RPBE//rev-vdW-DF2 predicts that the reaction HCO* → CH* + O* on Si-terminated Mo3Si(110) has a barrier height from the adsorbed reactant to the transition state of 0.44 eV.
r²SCAN predicts that the (0001) Shockley partial with b = 1/3⟨1-100⟩ and 90° character in InN (No. 186) (Burgers vector 1/3⟨1-100⟩, line along ⟨11-20⟩, glide plane (0001), lowest core structure found, dipole array with cores 12 Å apart) (remark: not checked against measurements) has a minimum relative change in atomic Voronoi volume at the N core, relative to bulk of -32.1 % and a maximum change in atomic Voronoi volume relative to bulk at the N core of 11.5 %.
PBE0-D3(BJ)//ωB97X-D3(BJ) predicts that the gas-phase dissociative electron attachment e⁻ + NiMe → Ni⁻ + CH3 (remark: not checked against measurements; the double hybrid and the other functionals disagree) has a 0 K thermochemical limit for the reaction of 1.40 eV.
transition-state theory with Eckart tunneling on CCSD(T)//ωB97X-D3(BJ) predicts that the gas-phase protolysis WCl5 + CH3OH → W(CH3O)Cl4 + HCl (remark: the same calculation in ωB97M-V missed its lab check on rates; overstated, as the saddle lies below the reactants; strong spin-orbit coupling is left out; its basis overbinds saddles with such heavy atoms, so the barrier is probably too low) has a base-10 logarithm of the limiting high-pressure rate constant k∞ in cm³ molecule⁻¹ s⁻¹ at 100 °C of -12.6, a base-10 logarithm of the limiting high-pressure rate constant k∞ in cm³ molecule⁻¹ s⁻¹ at 200 °C of -12.9, a base-10 logarithm of the limiting high-pressure rate constant k∞ in cm³ molecule⁻¹ s⁻¹ at 300 °C of -13.0 and a base-10 logarithm of the limiting high-pressure rate constant k∞ in cm³ molecule⁻¹ s⁻¹ at 400 °C of -13.1.
GGA-PBEsol predicts that magnesium-doped ZrO₂ in the polar Pca2_1 phase, Mg on 3.12% of cation sites with compensating V_O on 1.56% of O sites (clamped to the polar phase's (111) plane at +3% biaxial strain, in its own lowest orientation, one quasi-random Zr31MgO63 cell) (remark: not checked against measurements; the polar phase is strongly distorted; the best-oriented polar phase is strongly distorted) has a total energy relative to the ferroelectric orthorhombic (Pca2_1) film of 0.0 meV per formula unit.
RPBE//rev-vdW-DF2 gives HCO on F-precovered Ir(111) (13.6 F/nm²) (1.03 nm² cell) (remark: the same calculation in rev-vdW-DF2 missed its lab check on clean surfaces) a formation energy relative to CH₄(g), H₂O(g) and H₂(g) of 1.74 eV and a change in E_ads with respect to the pristine surface (positive = less strongly bound) of -0.05 eV.
r2SCAN+rVV10 on rescaled r2SCAN geometries gives the bound N–vacancy pair, with the vacancy on the Ru site, in AlRu (No. 221) (N next to 2 Al and 3 Ru, including the vacancy's formation, N taken from N2 gas, removed Ru referred to the pure element) (remark: not checked against measurements) a solution energy without ZPE correction of 1.89 eV and an energy of solution corrected for zero-point vibrations using r2SCAN frequencies of 1.93 eV.
r2SCAN-D4//ωB97X-D3(BJ) gives the vapor-phase conversion of NbBr₅ and BH₃ into NbHBr₄ and BH₂Br by exchange of ligands (remark: not checked against measurements) an enthalpy of reaction at 298 K of 12.5 kJ/mol.
ωB97M-V//PBE0-D3(BJ) gives the gas-phase reaction SiCl3(NCO) → SiCl3 + NCO (remark: not checked against measurements) an enthalpy of bond dissociation at 298 K of 496.1 kJ/mol, a Gibbs free energy change of the reaction at 298 K and 1 bar of 449 kJ/mol, a Gibbs free energy change of the reaction at 500 K and 1 bar of 415 kJ/mol and a Gibbs free energy change of the reaction at 700 K and 1 bar of 381 kJ/mol.
HSE predicts that interstitial oxygen near the interface of SiO₂ on Si₃N₄ (1.9 Å into the amorphous SiO2 from interface 1, bonded to 2 Si at charge +2, bonded to 2 Si at charge -2) (remark: one site in one model; includes a wider rearrangement of the stack; the defect moves or rebonds away from this site; not converged with the cell's size; this method missed its lab check; includes rebonding) has a vertical charge transition level above the VBM of amorphous Si₃N₄ (charge 0 → +1) of -0.28 eV, a reorganization energy in the final charge state, q = 0 → +1 of 1.11 eV and a mass-weighted atomic displacement on charge capture or emission, ΔQ (+1/0) of 13.0 amu^½ Å.
detailed balance with unit sticking on rev-vdW-DF2 predicts that CH₃CH(CH₃)CH₃/Al₃Ta(110) (Al-terminated) (remark: this method missed its lab check on binding energies) has a log10 of the thermal desorption rate constant k_des in s⁻¹ at 200 °C of 11.9, a log10 of the thermal desorption rate constant k_des in s⁻¹ at 300 °C of 12.4 and a log10 of the thermal desorption rate constant k_des in s⁻¹ at 400 °C of 12.7.
GGA-PBEsol gives MgO (No. 225) (in shear on (110) along [1-10], other stresses relaxed) (remark: past the first instability in r2SCAN) a true shear stress at a shear strain of 17.5% of 13.5 GPa, a true shear stress at a shear strain of 21% of 14.5 GPa, a true shear stress at a shear strain of 24.5% of 14.9 GPa, a true shear stress at a shear strain of 28% of 15.0 GPa and a true shear stress at a shear strain of 31.5% of 14.6 GPa.